[r2SCAN, with a core hole] O12Sb3SnTl2 (P312), element: Tl: mean Tl 4f7/2 core-level binding energy from core-hole calculations = 116.70 eV, range of Tl 4f7/2 core-level binding energies across sites = 0.00 eV